Simulation summary

With PBEsol, we obtain for the vanadium vacancy on Si-terminated C40 VSi<sub>2</sub>(10-12) (ideal surface with the energetically preferred termination) (remark: not checked against measurements; its lowest form is Si vacancy plus Si on V's site; uses lower magnetic states in which it wasn't relaxed; this ideal face wouldn't be stable in equilibrium) an E<sub>f</sub>^eff at 300 °C (relative to stoichiometric bulk) of 0.98 eV.